compound; case; theory; remark; optical permittivity perpendicular to c; optical permittivity along c
wurtzite-structure Ga0.75Sc0.25N with 2.08% of its cation sites occupied by Lu; zero pressure, one Ga35Sc12LuN48 SQS; LDA; the same calculation in r2SCAN+rVV10 missed its lab check; 6.09; 6.26
Mg and Ge co-doped wurtzite AlN (8.33% and 8.33% of cation sites, respectively); zero pressure, one Al40Mg4Ge4N48 SQS; HSE06; the same calculation in r2SCAN+rVV10 missed its lab check; 4.23; 4.41
Mg and Ti co-doped wurtzite AlN (8.33% and 8.33% of cation sites, respectively); (0001) film, in-plane biaxial strain -2%, a single quasi-random Al40Mg4Ti4N48 configuration; r2SCAN; the same calculation in r2SCAN+rVV10 missed its lab check; 4.53; 4.87
Ca and Si co-doped wurtzite AlN (8.33% and 8.33% of cation sites, respectively); (0001) film, in-plane biaxial strain -1%, a single quasi-random Al40Ca4Si4N48 configuration; r2SCAN+rVV10; this method missed its lab check; 4.33; 4.53
Zn and Ti co-doped wurtzite GaN (4.17% and 4.17% of cation sites, respectively); zero pressure, one Ga44Zn2Ti2N48 SQS; HSE06; the same calculation in r2SCAN+rVV10 missed its lab check; 5.21; 5.39
wz-GaN with O impurities on 12.5% of anion lattice sites, compensated by vacancies on 4.17% of cation lattice sites; no external stress, supercell composition Ga46N42O6; PBEsol; the same calculation in r2SCAN+rVV10 missed its lab check; 5.54; 5.73
wurtzite AlN with Ca on 33.3% of the cation sites and Ta on 16.7% of the cation sites; stress-free, one quasi-random Al24Ca16Ta8N48 cell; LDA; the same calculation in r2SCAN+rVV10 missed its lab check; 5.88; 6.20
Mg and Ti co-doped wurtzite GaN (25% and 25% of cation sites, respectively); zero pressure, one Ga24Mg12Ti12N48 SQS; LDA; the same calculation in r2SCAN+rVV10 missed its lab check; 6.34; 6.60
wurtzite-structure Al0.75Sc0.25N with 4.17% of its cation sites occupied by Gd; zero pressure, one Al34Sc12Gd2N48 SQS; PBEsol; the same calculation in r2SCAN+rVV10 missed its lab check; 5.39; 5.62
wurtzite-structure Al0.75Sc0.25N with 16.7% of its cation sites occupied by La; (0001) film, in-plane biaxial strain +2%, a single quasi-random Al28Sc12La8N48 configuration; PBEsol; the same calculation in r2SCAN+rVV10 missed its lab check; 6.26; 6.44
Sc-doped wurtzite GaN (16.7% of cations replaced), dopants in full columns along [0001]; no external stress, supercell composition Ga40Sc8N48; LDA; the same calculation in r2SCAN+rVV10 missed its lab check; 5.92; 6.04
wurtzite Zn0.67Mg0.33O with Hf on 2.08% of the cation sites and compensating vacancies on 2.08% of the cation sites; stress-free, one quasi-random Zn30Mg16HfO48 cell; HSE06; the same calculation in r2SCAN+rVV10 missed its lab check; 3.31; 3.38
wurtzite GaN with Gd on 25% of the cation sites; stress-free, one quasi-random Ga36Gd12N48 cell; r2SCAN+rVV10; this method missed its lab check; 6.09; 6.14
wurtzite-structure Ga0.75Sc0.25N with 12.5% of its cation sites occupied by B; zero pressure, one Ga30Sc12B6N48 SQS; LDA; the same calculation in r2SCAN+rVV10 missed its lab check; 6.25; 6.38
wurtzite-structure ZnO with 66.7% of its cation sites occupied by Mg; zero pressure, one Mg32Zn16O48 SQS; LDA; the same calculation in r2SCAN+rVV10 missed its lab check; 3.42; 3.50
wurtzite-structure AlN with 20.8% of its cation sites occupied by Sc; zero pressure, one Al38Sc10N48 SQS; r2SCAN; the same calculation in r2SCAN+rVV10 missed its lab check; 4.68; 4.88
wurtzite-structure GaN with 25% of its cation sites occupied by Nd; zero pressure, one Ga36Nd12N48 SQS; r2SCAN+rVV10; this method missed its lab check; 6.38; 6.39
wurtzite AlN with Sc on 33.3% of the cation sites; (0001) film at +2% biaxial strain, one quasi-random Al32Sc16N48 cell; PBEsol; the same calculation in r2SCAN+rVV10 missed its lab check; 5.46; 5.85
B4 Ga0.75Sc0.25N with 2.08% cation deficiency and 2.08% nitrogen deficiency in the form of charge-compensating vacancies; zero pressure, one Ga35Sc12N47 SQS; r2SCAN; the same calculation in r2SCAN+rVV10 missed its lab check; 5.69; 5.82
wurtzite-structure ZnO with 25% of its cation sites occupied by Cd; (0001) film, in-plane biaxial strain -1%, a single quasi-random Zn36Cd12O48 configuration; r2SCAN; the same calculation in r2SCAN+rVV10 missed its lab check; 4.95; 5.03
wurtzite-structure GaN with 8.33% of its cation sites occupied by Lu; zero pressure, one Ga44Lu4N48 SQS; HSE06; the same calculation in r2SCAN+rVV10 missed its lab check; 5.20; 5.34
Zn and Hf co-doped wurtzite AlN (8.33% and 8.33% of cation sites, respectively); (0001) film, in-plane biaxial strain -3%, a single quasi-random Al40Zn4Hf4N48 configuration; r2SCAN+rVV10; this method missed its lab check; 4.58; 4.92
Mg and Ta co-doped wurtzite AlN (4.17% and 2.08% of cation sites, respectively); zero pressure, one Al45Mg2TaN48 SQS; HSE06; the same calculation in r2SCAN+rVV10 missed its lab check; 4.21; 4.42
wurtzite-structure Al0.83Sc0.17N with 16.7% of its cation sites occupied by In; zero pressure, one Al32Sc8In8N48 SQS; HSE06; the same calculation in r2SCAN+rVV10 missed its lab check; 4.77; 4.96